First-principles data

ZnCdHg2SeTe3 [Pmm2] by LDA → Hill shear modulus 16.93 GPa, Hill-averaged Young's modulus 45.68 GPa, Γ-point frequency of the computational cell's topmost phonon branch 185.4 cm-1, energy of mixing ΔE_mix (reference states: Cd2Hg2SeTe3 and Zn2Hg2SeTe3, both in space group Pmm2) 6.626 meV atom⁻¹, Poisson's ratio ν_H in the Hill approximation 0.349, longitudinal acoustic velocity (polycrystalline average) 3.184 km/s
SrCaIn4O8 [F-43m, #216] by PBEsol → Hill shear modulus 34.13 GPa, Hill-averaged Young's modulus 94.00 GPa, elastic stiffness constant C11 150.9 GPa, elastic stiffness constant C12 115.7 GPa, elastic stiffness constant C44 53.11 GPa
NaYSSe [R3m] by PET-OMAD-S+D3(BJ) (machine-learned potential) → Hill shear modulus 30.48 GPa, Hill-averaged Young's modulus 75.85 GPa, elastic stiffness constant C11 107.4 GPa, elastic stiffness constant C12 29.48 GPa, elastic stiffness constant C13 29.52 GPa, elastic stiffness constant C33 65.26 GPa
chalcopyrite magnesium germanium arsenide by PET-OMAD-S (machine-learned potential) → Hill shear modulus 24.57 GPa, Hill-averaged Young's modulus 64.14 GPa, elastic stiffness constant C11 82.33 GPa, elastic stiffness constant C12 45.51 GPa, elastic stiffness constant C13 43.42 GPa, elastic stiffness constant C33 68.18 GPa
Sr2CdO3 [I4/mmm, #139] by r2SCAN → Hill shear modulus 56.65 GPa, Hill-averaged Young's modulus 143.0 GPa, elastic stiffness constant C11 168.2 GPa, elastic stiffness constant C12 66.71 GPa, elastic stiffness constant C13 60.10 GPa
BaSrLa2Zn4Si4 [C2/m] by PET-OMat-S (machine-learned potential) → Hill shear modulus 42.49 GPa, Hill-averaged Young's modulus 102.5 GPa, Γ-point frequency of the computational cell's topmost phonon branch 300.9 cm-1, energy of mixing ΔE_mix (reference states: BaLaZn2Si2 and SrLaZn2Si2, both in space group P-3m1) 4.909 meV atom⁻¹, Poisson's ratio ν_H in the Hill approximation 0.206, longitudinal acoustic velocity (polycrystalline average) 4.786 km/s
InB5P4As2 [P3m1, #156] by PET-OMat-S (machine-learned potential) (remark: doubtful: the cell is unstable against strain in DFT) → Hill shear modulus 31.28 GPa, Hill-averaged Young's modulus 83.36 GPa, elastic stiffness constant C11 247.4 GPa, elastic stiffness constant C12 51.78 GPa, elastic stiffness constant C13 18.50 GPa, elastic stiffness constant C33 125.2 GPa
Mo2GeSi3 [Cm] by MACE-MPA-0 (machine-learned potential) → Hill shear modulus 163.8 GPa, Hill-averaged Young's modulus 395.2 GPa, Poisson's ratio ν_H in the Hill approximation 0.207, longitudinal acoustic velocity (polycrystalline average) 8.010 km/s, S-wave velocity of the polycrystalline material 4.871 km/s, elastic Debye temperature θ_D 665.0 K